Calculated properties

TiW3 (0001) (space group R-3m) (4.6 Å slab) was studied in WC, where its density of states within about 0.2 eV of the Fermi level equals 1.403 states/eV per atom.
Within OFR2, an atomically thin sheet of Ta5Se2 (space group I4/mmm) (2 monolayers) is found to have a work function of 3.78 eV.
Within rigid-ion Morse (force field), Sr8SiGe3O16 (space group P1) is found to have a bulk modulus of 69 GPa.
A neutral Pb monovacancy (VPb) in PbSnSe2 (space group P-1) (32-atom supercell) was studied in SG4, where its calculated gap between filled and empty levels equals 0.000 eV.
TiNiZnIn (110) (space group F-43m) (6.6 Å slab) was studied in DFT (r2SCAN), where its surface energy equals 1.25 J/m2.
A neutral Cr monovacancy (VCr) in BaCrNiAs2 (space group I-4m2) (25-atom supercell) was studied in DFT (PBEsol), where its mean outward shift of the defect site's first shell of neighbours equals -0.124 Å and its largest shift of a host atom equals 0.171 Å.
In3As2P (space group Cmc21) was studied in DFT (LDA) (remark: doubtful: it includes the strain energy of another functional's geometry), where its energy of formation equals -0.21 eV/atom.
A neutral Br monovacancy (VBr) in oxide argyrodite Li6PO5Br (52-atom supercell) was studied in PBE0-1/3, where its calculated widest gap near the Fermi level equals 4.694 eV, its calculated gap between filled and empty levels equals 2.568 eV, its net spin moment of the cell equals 1 μB and its largest spin moment on one atom equals 0.009 μB.